Computed values

W3MoSi8 (P2/m), -2.4% biaxial strain in the (010) plane by PBEsol -> longest W–neighbour distance in the first coordination sphere 2.610 Å, out-of-plane strain ε<sub>⊥</sub> for the (010) orientation 0.863 %
Br<sub>3</sub>ClNa<sub>4</sub> (Pm-3m, no. 221), biaxially strained by +2% in the (001) plane, cell otherwise fixed by r2SCAN -> m<sub>e</sub>* 0.35 m_e
spinel magnesium gallate (Fd-3m, no. 227) by r2SCAN (remark: doubtful: it includes the strain energy of another functional's geometry) -> formation energy -2.41 eV/atom
Au<sub>4</sub>BiIn<sub>7</sub> (Amm2, no. 38) by PBE -> cell volume per atom 25.4 Å^3/atom
GeSn (P6<sub>3</sub>mc, no. 186) by r2SCAN -> G<sub>H</sub> 36.18 GPa, Hill Young's modulus E<sub>H</sub> 88.96 GPa, elastic stiffness coefficient c<sub>11</sub> 108.1 GPa, elastic stiffness coefficient c<sub>12</sub> 33.44 GPa, elastic stiffness coefficient c<sub>13</sub> 21.16 GPa, elastic stiffness coefficient c<sub>33</sub> 125.9 GPa
CsFI<sub>5</sub>RbSn (Imm2, no. 44) by PET-MAD-S 1.6 (machine-learned potential) (remark: without LO-TO splitting) -> top zone-centre optical mode 509 cm^-1
Hg3S2Se (Cm) by Stillinger-Weber (force field) -> cell volume per atom 26.1 Å^3/atom
B<sub>5</sub>GaN<sub>6</sub> (P-62m, no. 189), biaxially strained by -0.8% in the (11-20) plane by LDA -> reciprocal of the direction-averaged inverse hole effective mass 0.879 m_e